{"formula": "Co2Pt2Ni5", "sg": "C2/m", "xc": "r2SCAN meta-GGA", "density of states within about 0.2 eV of the Fermi energy [states/eV per atom]": 0.944, "spin polarization near E_F [%]": -72.93, "largest local spin magnetic moment μ_spin [Bohr magnetons]": 2.093}
{"formula": "CoPt2Cu4", "sg": "Immm", "case": "(010) surface, 5.4 Å film", "xc": "r2SCAN meta-GGA", "density of states within about 0.2 eV of the Fermi energy [states/eV per atom]": 0.675, "spin polarization near E_F [%]": -34.60, "largest local spin magnetic moment μ_spin [Bohr magnetons]": 2.141}
{"formula": "Au₅Ag₂In₃", "sg": "C2/c", "case": "(0 0 1) slab, 10.3-Å-thick slab", "xc": "DFT (PBEsol)", "density of states within about 0.2 eV of the Fermi energy [states/eV per atom]": 0.314}
{"formula": "LaRhPdSbAs", "sg": "P4/nmm", "case": "(1 0 0) slab, 8.9-Å-thick slab", "xc": "HSE06 hybrid DFT", "density of states within about 0.2 eV of the Fermi energy [states/eV per atom]": 0.421}
{"formula": "Sc6MnAs2", "sg": "P-62m", "xc": "HSE06 hybrid DFT", "density of states within about 0.2 eV of the Fermi energy [states/eV per atom]": 0.406}
{"formula": "YGa₆", "sg": "P4/nbm", "case": "(1 0 1) slab, 4.6-Å-thick slab", "xc": "HSE06 hybrid DFT", "remark": "doubtful", "density of states within about 0.2 eV of the Fermi energy [states/eV per atom]": 0.492}
{"formula": "YPd₂Sb", "sg": "P6₃/mmc", "xc": "DFT (PBEsol)", "density of states within about 0.2 eV of the Fermi energy [states/eV per atom]": 0.630, "VRH shear modulus G [GPa]": 41.35, "Hill Young's modulus E_H [GPa]": 111.4, "C11 [GPa]": 194.1, "C12 [GPa]": 112.1, "C13 [GPa]": 84.14}
{"formula": "Ta₃C₂", "sg": "R-3c", "case": "(10-11) slab, 4.5-Å-thick slab", "xc": "DFT (PBEsol)", "density of states within about 0.2 eV of the Fermi energy [states/eV per atom]": 0.603}
{"formula": "MgAgCu₂", "sg": "I-4m2", "case": "(1 0 0) slab, 5.8-Å-thick slab", "xc": "HSE06 hybrid DFT", "density of states within about 0.2 eV of the Fermi energy [states/eV per atom]": 0.287}
{"formula": "Y2PtAl", "sg": "P4/mmm", "case": "(110) surface, 12.5 Å film", "xc": "LDA (VWN)", "density of states within about 0.2 eV of the Fermi energy [states/eV per atom]": 0.658}
{"formula": "ZrCoNiSn", "sg": "F-43m", "xc": "TM", "density of states within about 0.2 eV of the Fermi energy [states/eV per atom]": 0.983, "avg. Fermi velocity v_F [10⁵ m/s]": 2.270}
{"formula": "CaZn", "sg": "Pm-3m", "xc": "rev-vdW-DF2", "density of states within about 0.2 eV of the Fermi energy [states/eV per atom]": 0.674, "avg. Fermi velocity v_F [10⁵ m/s]": 6.252}
{"formula": "Sc₄Ru₃Si", "sg": "P4/mmm", "case": "(1 1 0) slab, 6.9-Å-thick slab", "xc": "optB88-vdW", "density of states within about 0.2 eV of the Fermi energy [states/eV per atom]": 0.829}
{"formula": "SrCaF₂", "sg": "R-3m", "case": "(11-20) slab, 12.3-Å-thick slab", "xc": "r2SCAN meta-GGA", "density of states within about 0.2 eV of the Fermi energy [states/eV per atom]": 0.264}
{"formula": "Ni₇Cu₂", "sg": "P-31m", "xc": "HSE06 hybrid DFT", "density of states within about 0.2 eV of the Fermi energy [states/eV per atom]": 0.334, "spin polarization near E_F [%]": -35.32, "largest local spin magnetic moment μ_spin [Bohr magnetons]": 0.863}
{"formula": "Ti2InGa", "sg": "P4/mmm", "case": "(110) surface, 8.1 Å film", "xc": "DFT (PBEsol)", "density of states within about 0.2 eV of the Fermi energy [states/eV per atom]": 1.080}
{"formula": "La3SnSb2", "sg": "Immm", "case": "(100) surface, 9.0 Å film", "xc": "DFT (PBEsol)", "density of states within about 0.2 eV of the Fermi energy [states/eV per atom]": 0.359}
{"formula": "Rh₄InSn₆", "sg": "I-42m", "case": "(0 0 1) slab, 4.8-Å-thick slab", "xc": "HISS", "density of states within about 0.2 eV of the Fermi energy [states/eV per atom]": 0.397}
{"formula": "ScZnIn", "sg": "P-62m", "case": "(10-10) slab, 19.7-Å-thick slab", "xc": "HSE06 hybrid DFT", "density of states within about 0.2 eV of the Fermi energy [states/eV per atom]": 0.538}
{"formula": "Co₃PtNi₃", "sg": "P6₃/m", "case": "(10-10) slab, 11.5-Å-thick slab", "xc": "HSE06 hybrid DFT", "density of states within about 0.2 eV of the Fermi energy [states/eV per atom]": 0.236, "spin polarization near E_F [%]": -34.83, "largest local spin magnetic moment μ_spin [Bohr magnetons]": 2.239}
{"formula": "MoAl", "sg": "Fd-3m", "case": "(1 1 0) slab, 6.5-Å-thick slab", "xc": "r²SCAN+D3(BJ)-ATM", "density of states within about 0.2 eV of the Fermi energy [states/eV per atom]": 0.654}
{"formula": "Sr₂LaAg₆", "sg": "P6/mmm", "case": "(10-10) slab, 14.2-Å-thick slab", "xc": "DFT (PBEsol)", "density of states within about 0.2 eV of the Fermi energy [states/eV per atom]": 0.532}
{"formula": "HfPd₃", "sg": "R-3m", "case": "(0001) slab, 11.5-Å-thick slab", "xc": "r2SCAN meta-GGA", "density of states within about 0.2 eV of the Fermi energy [states/eV per atom]": 0.216}
{"formula": "Pd2Ni", "sg": "I4/mmm", "case": "(100) surface, 6.8 Å film", "xc": "DFT (PBEsol)", "density of states within about 0.2 eV of the Fermi energy [states/eV per atom]": 1.701, "spin polarization near E_F [%]": -69.12, "largest local spin magnetic moment μ_spin [Bohr magnetons]": 0.978}